Simulation summary

| Formula | Case | Functional | Remark | Result |
|---|---|---|---|---|
| Ti/ML-MoS2 (single adatom) at 1.5% biaxial tension | - | r2SCAN+rVV10 | this method missed its lab check on metal adatoms; the adatom is metastable, as it's lower once it enters or rearranges the surface; functionals disagree on its spin | adsorption energy relative to the free atom (negative = bound) -2.541 eV |
| RuCl2(CO)3* → RuCl(CO)3* + Cl* over RuSi(110) in the CsCl structure type, Ru/Si-terminated, carrying 6.2 CH3/nm² | 0.97 nm² cell | r2SCAN+rVV10//rev-vdW-DF2 | the same calculation in rev-vdW-DF2 missed its lab check on clean surfaces' barriers; the barrier may be too high, as the path starts above the reactants' lowest state; the saddle has no imaginary mode on a rigid slab; the surface itself rearranges; the layer rearranges into a higher form than its reference, and a lower one may exist | transition-state level on the energy profile, with the gas-phase reactant as zero -1.22 eV; ΔEa,app (covered − clean), with gas-phase reference states 1.88 eV |